Simulation summary

Compound  Space group  System  Method  Computed electronic band gap [eV]
triclinic C4H10Se  P1  lattice fixed to that of C4H10S  HSE06+D3(BJ)  4.40
orthorhombic BaNi2Si  Pmmn  -  GGA-PBEsol  0.00